Relaxed structures from a DFT study of gaseous S(OEt)2; name: diethoxosulfur

They can include metastable forms and fragments. An ion may have rearranged or come apart. Learned potentials proposed many of the starting structures.

The neutral form of S(OEt)2 (4 C, 10 H, 2 O and 1 S atoms, singlet), relaxed in ωB97X-D3(BJ):
17
pbc="F F F"
S -1.481 1.139 -0.255
C -1.255 -2.725 -0.788
C -1.469 -1.444 -0.009
O -1.218 -0.334 -0.896
H -1.943 -2.781 -1.645
H -0.223 -2.785 -1.166
H -1.437 -3.596 -0.138
H -2.501 -1.365 0.374
H -0.78 -1.374 0.849
C 2.125 2.056 0.938
C 1.025 1.786 -0.068
O -0.158 1.391 0.659
H 3.046 2.359 0.416
H 2.342 1.155 1.531
H 1.834 2.863 1.627
H 1.303 0.973 -0.76
H 0.79 2.681 -0.668

The cation of S(OEt)2 (4 C, 10 H, 2 O and 1 S atoms, charge +1, doublet), relaxed in ωB97X-D3(BJ):
17
pbc="F F F"
S 0.029 -0.879 1.045
C -1.935 -1.612 -1.391
C -0.437 -1.774 -1.442
O 0.129 -1.935 -0.056
H -2.414 -2.462 -0.883
H -2.235 -0.672 -0.903
H -2.308 -1.58 -2.426
H -0.114 -2.708 -1.916
H 0.091 -0.924 -1.892
C 1.891 2.05 1.337
C 0.436 1.677 1.208
O 0.313 0.469 0.323
H 1.96 2.971 1.936
H 2.338 2.247 0.352
H 2.468 1.265 1.849
H -0.168 2.429 0.686
H -0.041 1.439 2.172

The anion of S(OEt)2 (4 C, 10 H, 2 O and 1 S atoms, charge -1, doublet), relaxed in ωB97X-D3(BJ):
17
pbc="F F F"
S 1.515 -0.064 -0.423
C -1.272 -2.722 -1.823
C -0.711 -1.511 -1.079
O 0.664 -1.645 -0.9
H -0.794 -2.819 -2.812
H -1.071 -3.649 -1.26
H -2.365 -2.632 -1.97
H -0.948 -0.583 -1.646
H -1.239 -1.414 -0.103
C 0.323 1.987 2.116
C 1.193 2.31 0.899
O 2.148 1.328 0.647
H -0.412 2.789 2.317
H 0.952 1.851 3.013
H -0.221 1.045 1.938
H 1.71 3.281 1.072
H 0.53 2.449 0.016
